Simulation summary

[HSE06 hybrid DFT] La3Si2N3O4 (#119), V_{N}⁰ (site 1 of 2), pure-element reservoirs, 48-atom supercell (remark: doubtful: it includes the strain energy of another functional's geometry): formation energy = 3.25 eV
[r2SCAN meta-GGA] Zn5Pd6Fe (#12), V_{Zn}⁰ (next to 8 Pd and 4 Zn), pure-element reservoirs, 24-atom supercell: formation energy = 1.57 eV
[DFT (PBEsol)] V3Al (Fm-3m), neutral V vacancy (next to 8 V), 32-atom cell, V-rich: formation energy = 1.71 eV
[HSE06 hybrid DFT] Fe4ZnMnO8 (#216), F_{i}⁰, pure-element reservoirs, 28-atom supercell (remark: doubtful: it includes the strain energy of another functional's geometry): formation energy = 0.10 eV